Simulation summary

Compound  Case  Theory  Remark  log10 of the pre-exponential factor for the reaction from the adsorbed state in s⁻¹ at 250 °C  Base-10 logarithm of the unimolecular rate constant from the adsorbed state in s⁻¹ at 250 °C
clean W(110)  reaction Hf(MeCp)2Me(OMe) → Hf(MeCp)2(OMe)* + Me* (Hf(MeCp)2Me(OMe) = methoxo(methyl)bis(methylcyclopentadienyl)hafnium), 1.13 nm² cell, gas at 10 Pa  transition-state theory on r2SCAN+rVV10  this method missed its lab check on sticking probabilities; a lower path may exist; crowded by its periodic images; the adsorbed molecule has a nearly broken bond; the saddle may be that of another motion  12.5  12.3
bare Ru(0001)  reaction Ru(tmm)(CO)3 → Ru(tmm)(CO)2* + CO* (Ru(tmm)(CO)3 = tricarbonyl(trimethylenemethane)ruthenium) at a full inhibitor layer of butylphosphonic acid (bound by BuPO3H2 → PC4H10O3* + ½ H2; 5.7 per nm²), less one molecule per cell,, 1.57 nm² cell, gas at 10 Pa  transition-state theory on r2SCAN+rVV10  not checked against measurements; from a constrained structure, not a true saddle; the inhibitors move aside, over an unknown barrier; the reference layer relaxed to a lower form; with estimated vibrations  12.5  -18.6
methylated amorphous SiO₂ with 2.8 Si-CH₃/nm² and 1.4 OH/nm² (model of SiOCH)  reaction O-[C5H10F3Si]* + Ru(EtCp)2 → O-Ru(EtCp)* + [C5H10F3Si]EtCp (Ru(EtCp)2 = bis(ethylcyclopentadienyl)ruthenium) at a full inhibitor layer of (dimethylamino)dimethyl(3,3,3-trifluoropropyl)silane (bound by SiMe2(C2H4CF3)(NMe2) + H* → SiC5H10F3* + C2H7N; 0.7 per nm²), 1.45 nm² cell, gas at 10 Pa  transition-state theory on r2SCAN+rVV10  not checked against measurements; a higher saddle may lie on the way; from a constrained structure, not a true saddle; one patch of a glass that a learned potential made; the slab may have a lower form; with estimated vibrations  13.2  -19.0
amorphous Si₃N₄, surface groups: 4.3 NH₂/nm² + 4.3 NH/nm²  reaction nPrCOOH → C4H7O2* + H* (by O-H scission, opening one of the surface's Si-N bonds; nPrCOOH = butanoic acid), 1.16 nm² cell, gas at 10 Pa  transition-state theory on r2SCAN+rVV10  this method missed its lab check on sticking probabilities; its edge-sharing tetrahedra may be unusually reactive; one patch of a glass that a learned potential made; the slab has a lower form; with estimated vibrations  13.1  9.4